Calculated properties

Crystal & Symmetry & System & Method & Remark & Result \\
\hline
Mg2HgSeTe2 & I-4m2 & +3.6% biaxial strain in the (001) plane & r2SCAN+SOC & - & elastic strain energy 9.189 meV/atom; mean in-plane stress σ$_∥$ (positive = tensile) 1.268 GPa \\
ordered W$_{0.75}$Mo$_{0.25}$SeTe & Pmm2 & -1% uniaxial strain along [001] & PBE+D3(BJ) & - & elastic strain energy 1.093 meV/atom; uniaxial stress (+ tensile, − compressive) -1.537 GPa \\
ordered Si$_{0.5}$Ge$_{0.25}$Sn$_{0.25}$ & Cm & +1% uniaxial strain along [100] & MACE-MPA-0 (machine-learned potential) & - & elastic strain energy 0.469 meV/atom; uniaxial stress (+ tensile, − compressive) 0.624 GPa \\
ordered PbS$_{0.5}$Se$_{0.5}$ & R$\bar{3}$m & +1.2% biaxial strain in the (10-10) plane & PET-OMAD-S (machine-learned potential) & - & elastic strain energy 1.579 meV/atom; mean in-plane stress σ$_∥$ (positive = tensile) 0.763 GPa \\
ordered Mg$_{0.5}$Cd$_{0.5}$PbO$_2$ & Pm & +5.4% shear strain between [001] and [010] & MACE-MPA-0+D3(BJ) (machine-learned potential) & - & elastic strain energy 0.753 meV/atom; shear stress τ 0.258 GPa \\
CaHfNi4Si4 & C2/m & +2% uniaxial strain along [100], other dimensions held & PET-OMat-S (machine-learned potential) & - & elastic strain energy 4.063 meV/atom; uniaxial stress (+ tensile, − compressive) 4.442 GPa \\
rock-salt calcium selenide & Fm$\bar{3}$m & +2.4% uniaxial strain along [111], other dimensions held & PET-MAD-S 1.6 (machine-learned potential) & - & elastic strain energy 4.207 meV/atom; uniaxial stress (+ tensile, − compressive) 2.132 GPa \\
Si$_2$CN$_4$ & Aea2 & +1.2% biaxial strain in the (001) plane & MACE-MPA-0 (machine-learned potential) & - & elastic strain energy 5.009 meV/atom; mean in-plane stress σ$_∥$ (positive = tensile) 4.831 GPa \\
Zr$_3$N$_2$O$_3$ & Cmcm & +2.4% biaxial strain in the (001) plane & SevenNet-0 (machine-learned potential) & - & elastic strain energy 15.03 meV/atom; mean in-plane stress σ$_∥$ (positive = tensile) 6.638 GPa \\
GeSe & - & sheet, +1.6% uniaxial strain in its plane, at right angles to a shortest lattice vector, other dimensions held & LAK & - & elastic strain energy 1.673 meV/atom; uniaxial stress (tension positive) 0.569 N/m \\
Hf$_2$PbBaO$_6$ & P4/mmm & -3% biaxial strain in the (001) plane, other dimensions held & LDA & - & elastic strain energy 41.48 meV/atom; mean in-plane stress σ$_∥$ (positive = tensile) -17.38 GPa \\
Re3B & Cmcm & -1% uniaxial strain along [100] & PET-OMat-S (machine-learned potential) & - & elastic strain energy 1.335 meV/atom; uniaxial stress (+ tensile, − compressive) -3.431 GPa \\
PdSn4 & Ccce & -2.25% biaxial strain in the (100) plane, other dimensions held & PET-OMat-S (machine-learned potential) & - & elastic strain energy 10.79 meV/atom; mean in-plane stress σ$_∥$ (positive = tensile) -3.168 GPa \\
Ba2SrTi3O9 & Pm & +0.8% biaxial strain in the (001) plane & PBE & - & elastic strain energy 0.659 meV/atom; mean in-plane stress σ$_∥$ (positive = tensile) 1.088 GPa \\
NbFeCoSi & F-43m & +3% uniaxial strain along [110], other dimensions held & CHGNet 0.3.0 (machine-learned potential) & - & elastic strain energy 8.334 meV/atom; uniaxial stress (+ tensile, − compressive) 7.725 GPa \\
ordered Mg$_{0.6}$Zn$_{0.4}$O & R$\bar{3}$m & +2.25% shear strain between [1-100] and [11-20] & PBEsol & - & elastic strain energy 1.554 meV/atom; shear stress τ 2.370 GPa \\
ordered Ta$_{0.75}$Nb$_{0.25}$C & C2/m & +3% biaxial strain in the (001) plane, other dimensions held & PET-OMAD-S (machine-learned potential) & - & elastic strain energy 40.54 meV/atom; mean in-plane stress σ$_∥$ (positive = tensile) 18.55 GPa \\
FeMg$_3$B$_8$ & Cmmm & +1.5% biaxial strain in the (001) plane & PET-OMat-S (machine-learned potential) & - & elastic strain energy 4.683 meV/atom; mean in-plane stress σ$_∥$ (positive = tensile) 5.339 GPa \\
Zn$_2$Cd$_4$S$_3$Se$_3$ & P3m1 & +1.5% biaxial strain in the (0001) plane, other dimensions held & PET-OMAD-S (machine-learned potential) & - & elastic strain energy 4.201 meV/atom; mean in-plane stress σ$_∥$ (positive = tensile) 1.783 GPa \\
Au$_3$CuSn$_4$ & P$\bar{3}$m1 & +2% biaxial strain in the (0001) plane & PW91 & doubtful: it includes the strain energy of another functional's geometry & elastic strain energy 5.797 meV/atom \\
SnHfS$_4$ & - & freestanding sheet, +3% uniaxial strain along a shortest lattice vector & PET-MAD-S 1.6 (machine-learned potential) & - & elastic strain energy 7.503 meV/atom; uniaxial stress (tension positive) 2.027 N/m \\
ordered In$_{0.5}$Ga$_{0.5}$Se$_{0.25}$Te$_{0.75}$ & Fmm2 & +3% biaxial strain in the (100) plane, other dimensions held & MACE-MPA-0 (machine-learned potential) & - & elastic strain energy 5.459 meV/atom; mean in-plane stress σ$_∥$ (positive = tensile) 0.776 GPa \\
ordered Cd$_{0.5}$Hg$_{0.5}$S$_{0.5}$Se$_{0.5}$ & R3m & -3% biaxial strain in the (0001) plane, other dimensions held & PET-MAD-S 1.6 (machine-learned potential) & - & elastic strain energy 19.49 meV/atom; mean in-plane stress σ$_∥$ (positive = tensile) -3.987 GPa \\
Pb2HfZrO6 & I4mm & +2% biaxial strain in the (110) plane, other dimensions held & PBEsol & - & elastic strain energy 10.26 meV/atom; mean in-plane stress σ$_∥$ (positive = tensile) 5.779 GPa \\
ZrPtS2Se2 & - & sheet, +1.5% uniaxial strain along a shortest lattice vector & PET-OMAD-S (machine-learned potential) & - & elastic strain energy 1.682 meV/atom; uniaxial stress (tension positive) 0.997 N/m \\
Sn$_2$CGe & R3m & +2% uniaxial strain along [1-100], other dimensions held & MACE-MPA-0 (machine-learned potential) & - & elastic strain energy 2.770 meV/atom; uniaxial stress (+ tensile, − compressive) 1.965 GPa \\
ordered ZnSe$_{0.4}$Te$_{0.6}$ & I$\bar{4}$m2 & +1.5% uniaxial strain along [001] & Stillinger-Weber (force field) & - & elastic strain energy 1.040 meV/atom; uniaxial stress (+ tensile, − compressive) 0.867 GPa \\
potassium lutetium sulfide (KLuS$_2$) & R$\bar{3}$m & -3% biaxial strain in the (10-10) plane & PET-OMat-S+D3(BJ) (machine-learned potential) & - & elastic strain energy 14.90 meV/atom; mean in-plane stress σ$_∥$ (positive = tensile) -3.436 GPa \\
In5AlAs6 & Cm & +3% uniaxial strain along [100], other dimensions held & PET-OMat-S (machine-learned potential) & - & elastic strain energy 7.568 meV/atom; uniaxial stress (+ tensile, − compressive) 2.728 GPa \\
AlCuAs$_2$P$_2$ & C2 & -1.5% biaxial strain in the (001) plane, other dimensions held & PBEsol & - & elastic strain energy 5.071 meV/atom; mean in-plane stress σ$_∥$ (positive = tensile) -2.980 GPa \\
W3MoTeSe7 & Pm & +3% biaxial strain in the (001) plane & PBE+D3(BJ) & - & elastic strain energy 21.76 meV/atom; mean in-plane stress σ$_∥$ (positive = tensile) 4.991 GPa \\
Ga3AlP4 & Pmm2 & -3% uniaxial strain along [001] & PET-OMat-S (machine-learned potential) & - & elastic strain energy 5.103 meV/atom; uniaxial stress (+ tensile, − compressive) -2.494 GPa \\